A surface O atom (bonded to Si, and to Ge of the adsorbate; 0.4 Å below the adsorbate-free surface's top heavy atom) beside the adsorbed product of the step Ge-O-H* + HfCl4 → Ge-O-HfCl3* + HCl (earlier: GeCl4 binds at O-H and loses Cl as HCl, then H2O replaces the grafted group's Cl with OH, releasing HCl (three times)) on α-cristobalite SiO2 (101) with silanol number αOH = 4.9 nm⁻² (single silanols) (surface coverage 0.61 nm⁻²) was studied in PBEsol ΔSCF on r2SCAN+rVV10 geometries (remark: its lab check passed, but had no case like this; the product may have lower forms), where its EB(O 1s) (adsorbate-free surface E_vac = 0, calibrated to one experimental line) equals 537.59 eV and its ΔBE(O 1s) vs. the substrate peak equals -0.35 eV.